First-principles data

| compound | case | theory | remark | result |
|---|---|---|---|---|
| low-cristobalite SiO2(101) (single-silanol coverage: 4.9 nm⁻²) | band of the O-H stretch of hydrogen-bonded OH bonded to Si (the higher in wavenumber of 2 such; one mode per cell) at the reacting site before the step O-Hf(C5H5)(NMe2)2* → O-HfH(C5H5)(NMe2)* + MeN=CH2 (earlier: HfCp(NMe2)3 binds at O-H and loses NMe2 as HNMe2), computational cell 1.6 nm² in area | rev-vdW-DF2 | not checked against measurements | infrared intensity (per cell, field normal to the surface) 17 km/mol |
| clean Si(001)-2×1 | band of the Si-As stretch of AsH2 bonded to Si (mixed with the motion of the slab's own bonds; one mode per cell) at the reacting site after the step AsH3(g) → AsH2* + H* (at the two atoms of one dimer (bare Si and bare Ge)), 2.4 nm² cell | PBEsol | not checked against measurements; the product may have lower forms; less sure, as it couples to atoms that were held; rough, from few k-points | infrared intensity (per cell, summed over both in-plane directions) 6.8 km/mol |
| hydroxylated monoclinic HfO2(-111), with 2.3 terminal OH and 2.3 bridging OH per nm² | band of the bend of OH bonded to two Hf (the lower in wavenumber of 2 such; one mode per cell) at the reacting site before the step O-H* + ZnEt2 → O-ZnEt* + C2H6, 1.3 nm² cell | rev-vdW-DF2 | not checked against measurements | infrared intensity (per cell, field normal to the surface) 29 km/mol |
| β-Si3N4(0001) with 6.0 NH2/nm² and 6.0 NH/nm² | band of the N-Si stretch of SiH3 bonded to N (mixed with the Si-N stretch of NH bonded to two Si; one mode per cell) at the reacting site after the step N-H* + SiH3(NiPr2) → N-SiH3* + HNiPr2, computational cell 1.5 nm² in area | PBEsol | not checked against measurements; the product may have lower forms | infrared intensity (per cell, field normal to the surface) 110 km/mol |